Simulation summary

- Ru(0001) (clean surface), reaction Ru(EtCp)(NC4H4) → C11H12NRu* + H* (by C-H scission; Ru(EtCp)(NC4H4) = (ethylcyclopentadienyl)(pyrrolyl)ruthenium) at a full inhibitor layer of (dimethylamino)trimethylsilane (bound by SiMe3(NMe2) → SiC5H14N* + ½ H2; 1.9 per nm²), A = 1.57 nm², P = 10 Pa: transition-state theory on optB88-vdW//r²SCAN+rVV10 (remark: not checked against measurements; from a constrained structure, not a true saddle; the inhibitors move aside, over an unknown barrier; the top may be a constrained point on the way into the layer; with estimated vibrations) Arrhenius activation energy E_a with the adsorbed state as initial state, T = 250 °C 0.48 eV, log10 of the first-order rate constant for reaction of the adsorbed species, in s⁻¹, at 250 °C 7.5, log10(k_−1/s⁻¹) for the reverse step at 250 °C 7.3, log10 of the fraction of impinging molecules that react at 250 °C -3.6
- bare Mo(110), reaction Ta(NtBu)(NMe2)3 → C10H26N4Ta* + H* (by C-H scission; Ta(NtBu)(NMe2)3 = (tert-butylimido)tris(dimethylamido)tantalum), 1.12 nm² cell, gas at 10 Pa: transition-state theory on rev-vdW-DF2//r²SCAN+rVV10 (remark: this method missed its lab check on sticking probabilities; crowded by its periodic images; with estimated vibrations) Arrhenius activation energy E_a with the adsorbed state as initial state, T = 250 °C 0.59 eV, log10 of the first-order rate constant for reaction of the adsorbed species, in s⁻¹, at 250 °C 7.6, log10(k_−1/s⁻¹) for the reverse step at 250 °C -0.4, log10 of the fraction of impinging molecules that react at 250 °C 0.0